First-principles data

Crystal  Theory  Remark  Thermochemical threshold energy at 0 K [eV]
appearance of H⁺ from gaseous TaHF$_{3}$ under electron impact (co-products: TaF$_{3}$ + 2 e⁻)  CCSD(T)//ωB97X-D3(BJ)  not checked against measurements  16.11